r2SCAN gives cubic indium(III) phosphide in F-43m ([210] tensile deformation with full transverse and shear relaxation) a transverse strain (perpendicular to the load and to [001], at 15% tensile strain) of -0.6 %, a transverse strain (perpendicular to the load and to [001], at 17.5% tensile strain) of -0.3 %, a transverse strain (perpendicular to the load and to [001], at 20% tensile strain) of 0.1 %, a transverse strain (perpendicular to the load and to [001], at 22.5% tensile strain) of 0.5 %, a transverse strain (perpendicular to the load and to [001], at 25% tensile strain) of 0.9 % and a transverse strain (perpendicular to the load and to [001], at 26.2% tensile strain) of 1.0 %.
r2SCAN gives an ordered alloy with B substituting for 1 of 8 Si atoms in silicon in Fd-3m (cell formula Si₇B, SG P-43m, charge 0, tensile axis [111], other σ_ij = 0) a transverse strain (along [1-10], at 15% tensile strain) of -2.5 %, a transverse strain (along [1-10], at 17.5% tensile strain) of -2.6 %, a transverse strain (along [1-10], at 18.2% tensile strain) of -2.6 %, a transverse strain (along [1-10], at 18.8% tensile strain) of -2.7 % and a transverse strain (along [1-10], at 19.4% tensile strain) of -2.7 %.